Q: What does r²SCAN+rVV10 give for the (001) surface of ThSe2 [Pnma]?
A: The surface energy σ is 0.76 J m⁻².

Q: What does DFT (r2SCAN) give for a H interstitial (H_{i}) in Rh6BeSn5B [P-62m]?
A: The binding energy of an extra hydrogen atom to the host lattice is -0.53 eV, the volume change on inserting one H atom is 6.0 Å^3 and the M_tot(host cell + one H atom) − M_tot(host cell) is 0.00 μB.

Q: What does DFT (PBEsol) give for B-type CoSi2/Si (doping 2 × 10²⁰ cm⁻³)?
A: The work of separation (WoS) is 3.16 J m⁻² and the Fermi level depth in the slab's bands is 0.00 eV.

Q: What does DFT (r2SCAN) give for SrPd2As2 [P4/mmm]?
A: The atomic volume is 20.2 A^3/atom.